With rev-vdW-DF2, we obtain for the band of the O-H stretch of weakly hydrogen-bonded OH bonded to Hf and Si (mixed with the O-H stretch of hydrogen-bonded OH bonded to Si; one mode per cell) at the reacting site after the step O-HfCl3* + glycol → O-HfCl2(OCH2CH2OH)* + HCl (earlier: HfCl4 binds at O-H and loses Cl as HCl) on hydroxylated α-cristobalite SiO2(101) (single silanols, 4.9 OH/nm²) (simulation cell of 1.6 nm²) (remark: not checked against measurements; the product may have lower forms) an infrared intensity (per cell, field normal to the surface) of 0.0 km/mol.
With DFT (PBEsol), we obtain for the band of the symmetric Hf-Cl stretch of Cl bonded to Hf (one mode per cell) at the reacting site after the step HfCl3* → HfCl2* + Cl* (earlier: HfCl4 dissociates at its bond to Cl) on Si(100)-p(2×2) (clean, buckled dimers) (simulation cell of 1.2 nm²) (remark: not checked against measurements; the product may have lower forms) an infrared intensity (per cell, field normal to the surface) of 11 km/mol.